First-principles data

Ni7Ge2Si2 (P3m1), at 3 GPa | rSCAN | density of states within about 0.4 eV of the Fermi energy: 0.490 states/eV per atom